compound, symmetry, functional, mh* (∥ a) [m_e], hole effective mass along the b axis [m_e]
Tl2UCl6, C2/m, r2SCAN+U, 8.2, 9.7